{"formula": "AuCu4Ca2As3", "sg": "#115", "xc": "r²SCAN", "width of hyperbolic range [eV]": 0.28, "mean interband ε2 from 800 to 2500 nm": 20}
{"formula": "Zn3LaGe2", "sg": "#12", "xc": "r²SCAN", "width of hyperbolic range [eV]": 0.00, "mean interband ε2 from 800 to 2500 nm": 43}
{"formula": "PdMg4Sr", "sg": "#51", "xc": "r²SCAN", "width of hyperbolic range [eV]": 0.00, "mean interband ε2 from 800 to 2500 nm": 39}
{"formula": "Zn4Ni2Ca3", "sg": "#12", "xc": "r²SCAN", "width of hyperbolic range [eV]": 0.00, "mean interband ε2 from 800 to 2500 nm": 36}
{"formula": "Ga2InLa8", "sg": "#12", "xc": "r²SCAN", "width of hyperbolic range [eV]": 0.00, "mean interband ε2 from 800 to 2500 nm": 50}
{"formula": "Zn3Al12Ge", "sg": "P4/mmm", "xc": "r²SCAN", "width of hyperbolic range [eV]": 0.00, "mean interband ε2 from 800 to 2500 nm": 63}
{"formula": "Au2AgHf", "sg": "#59", "xc": "r²SCAN", "width of hyperbolic range [eV]": 0.00, "mean interband ε2 from 800 to 2500 nm": 32}
{"formula": "BaTe3", "sg": "Pmma", "xc": "r2SCAN+rVV10", "width of hyperbolic range [eV]": 0.97, "mean interband ε2 from 800 to 2500 nm": 22}